[an optimally tuned hybrid (PBE-based)] KCN (P1): calculated energy difference ΔEg between the smallest direct and fundamental band gaps using the optimally tuned (OT) hybrid = 0.08 eV, optimally tuned short-range exact-exchange fraction = 38.3 %, ⟨r²⟩ − ⟨r⟩² of the Wannier function used for tuning = 4.41 Å²
[an optimally tuned hybrid (PBE-based)] Ni2In-type CaF2: calculated energy difference ΔEg between the smallest direct and fundamental band gaps using the optimally tuned (OT) hybrid = 0.00 eV, optimally tuned short-range exact-exchange fraction = 43.3 %, ⟨r²⟩ − ⟨r⟩² of the Wannier function used for tuning = 0.64 Å²